Calculations on tetragonal CoPdSi4 (P4/mmm) with LDA yield an electronic density of states near the Fermi level (within about 0.2 eV) of 0.206 states/eV per atom.